First-principles data

DFT-r2SCAN run on Cu3Nb2O8 [P-1] finished: field gradient Vzz (Nb) = 8.55 ×10²¹ V/m², field gradient's asymmetry (Nb) = 0.40, quadrupole coupling size (Nb) = 66.1 MHz, highest NQR line (Nb) = 10.9 MHz
DFT-r2SCAN run on tetragonal Cu1 F6 Rh1 Zn1 [P4_2nm] finished: field gradient Vzz (Cu) = -1.81 ×10²¹ V/m², field gradient's asymmetry (Cu) = 0.99, quadrupole coupling size (Cu) = 9.62 MHz, highest NQR line (Cu) = 5.54 MHz, field gradient Vzz (Zn) = 2.18 ×10²¹ V/m², field gradient's asymmetry (Zn) = 0.45
r2SCAN+U run on tetragonal Ba2 Mo1 O6 Y1 [I4/mmm] finished: field gradient Vzz (Mo) = 6.53 ×10²¹ V/m², field gradient's asymmetry (Mo) = 0.00, quadrupole coupling size (Mo) = 3.48 MHz, highest NQR line (Mo) = 1.04 MHz
r2SCAN+rVV10 run on triclinic C13H14N2O3S [P-1] finished: field gradient Vzz (S) = 20.3 ×10²¹ V/m², field gradient's asymmetry (S) = 0.69, quadrupole coupling size (S) = 34.0 MHz, highest NQR line (S) = 18.3 MHz
DFT-r2SCAN run on monoclinic Au6 Ga2 In1 [C2/c] finished: field gradient Vzz (In) = 13.8 ×10²¹ V/m², field gradient's asymmetry (In) = 0.80, quadrupole coupling size (In) = 257 MHz, highest NQR line (In) = 40.5 MHz, field gradient Vzz (Ga) = 6.77 ×10²¹ V/m², field gradient's asymmetry (Ga) = 0.67
DFT-r2SCAN run on Zr2Mn3Ge [C2/m] finished: field gradient Vzz (Zr) = -3.78 ×10²¹ V/m², field gradient's asymmetry (Zr) = 0.08, quadrupole coupling size (Zr) = 16.1 MHz, highest NQR line (Zr) = 4.83 MHz, field gradient Vzz (Ge) = 2.30 ×10²¹ V/m², field gradient's asymmetry (Ge) = 0.18
DFT-r2SCAN run on orthorhombic C1 O3 Yb1 [Pmmn] finished: field gradient Vzz (Yb) = 23.9 ×10²¹ V/m², field gradient's asymmetry (Yb) = 0.38, field gradient Vzz (C) = 2.47 ×10²¹ V/m², field gradient's asymmetry (C) = 0.01
r2SCAN+rVV10 run on monoclinic C12H6F6N2O [C2/c] finished: field gradient Vzz (O) = 17.5 ×10²¹ V/m², field gradient's asymmetry (O) = 0.67, quadrupole coupling size (O) = 10.8 MHz, highest NQR line (O) = 3.03 MHz, field gradient Vzz (N) = -9.16 ×10²¹ V/m², field gradient's asymmetry (N) = 0.12